{"formula": "a-Al2O3 (7.2 OH/nm²) after the reaction O-H* + Ru(tmm)(CO)3 → O-Ru(CO)3(tmm·H)*", "case": "H2 adsorbed, lateral cell area 1.11 nm², under 10 Pa of gas", "xc": "transition-state theory on r2SCAN+rVV10", "remark": "not checked against measurements; one patch of a glass that a learned potential made; the precursor's own reaction is doubtful; the slab has a lower form", "common logarithm of the fraction of sites occupied by the intact molecule at equilibrium at 250 °C, disregarding reactions": -7.6}
{"formula": "wurtzite aluminium nitride", "case": "lithium at an interstitial site, charge state +1, free-carrier scattering neglected, defect concentration 1 × 10²⁰ cm⁻³, directionally averaged", "xc": "r2SCAN + T-matrix and Boltzmann transport", "remark": "this method missed its lab check on dopants that give free carriers; the defect's scattering is probably a little low", "κ_L (300 K, massless defect, IFC perturbation only) [W/(m·K)]": 255}
{"formula": "TiF2 adsorbed on Si/Ti-terminated C54-TiSi2(131) (axes a < b < c)", "xc": "r2SCAN+rVV10//rev-vdW-DF2", "remark": "the same calculation in rev-vdW-DF2 missed its lab check", "energy of formation from Ti(s), HF(g) and H2(g) [eV]": -5.55}
{"formula": "CO adlayer on the Al/Ir-terminated IrAl(110) surface", "case": "surface cell area 1.02 nm²", "xc": "RPBE//rev-vdW-DF2", "remark": "not checked against measurements; a forced packing, past saturation", "coverage-averaged adsorption energy at 12.7/nm², per adsorbate, negative when stable [eV]": -0.63, "coverage-averaged adsorption energy at 13.7/nm², per adsorbate, negative when stable [eV]": -0.45, "coverage-averaged adsorption energy at 15.6/nm², per adsorbate, negative when stable [eV]": -0.16}
{"formula": "Ga2O3 in the amorphous phase", "case": "Ga atom (bonded to 4 O; to 5 O without the defect; 2.30 Å from the defect) at an O vacancy holding one H (charge +1; as H on metal; the missing O was bonded to 4 Ga; nearest metals Ga at 1.8 Å, Ga at 2.1 Å, Ga at 2.2 Å, Ga at 2.3 Å and Ga at 3.4 Å)", "xc": "HSE06 on r2SCAN geometries", "remark": "such values missed their lab check; a learned potential made the glass", "⁷¹Ga quadrupolar coupling constant C_Q [MHz]": -17.5}
{"formula": "contact between the (111) face of face-centered cubic copper and the (11-20) face of Pt2Al3 in space group P-3m1", "case": "lower crystal first, 20:3 ratio of surface cells, max. strain 1.1%, 14° between close-packed directions of adjacent crystals", "xc": "LAK + Landauer transport", "remark": "the same calculation in r2SCAN missed its lab check on sharp joins of pure metals; an idealized interface", "specific resistance [fΩ m²]": 0.769, "average electron reflection coefficient, incident from the bottom Cu [%]": 59.7, "average reflection probability of electrons arriving from the overlying Pt2Al3 [%]": 9.32, "Landauer–Büttiker conductance per unit area [×10¹⁵ S/m²]": 0.4482}
{"formula": "hydrogen-passivated (2×1) reconstruction of the silicon (001) surface, outside the reaction site", "case": "reaction H2S(g) → SH* + H* (dissociative adsorption) at the two atoms of one dimer (bare Si and bare Si), 2.36 nm² surface cell", "xc": "transition-state theory on rev-vdW-DF2//r2SCAN+rVV10", "remark": "r2SCAN+rVV10 missed its lab check on barriers", "log10(rate/s⁻¹) per free site from the gas at 1 Torr, 1000 °C": 4.5}
{"formula": "Σ11 (441)/(-2-25)[1-10] asymmetric tilt grain boundary in CsCl-type RuAl", "xc": "PBEsol + Landauer transport", "remark": "the same calculation in r2SCAN missed its lab check on pure metals' clean boundaries", "specific resistance [fΩ m²]": 1.24, "mean electron reflection probability for incidence from the (441) grain [%]": 63.1, "mean electron reflection probability for incidence from the (-2-25) grain [%]": 62.6, "Landauer–Büttiker conductance per unit area [×10¹⁵ S/m²]": 0.5068}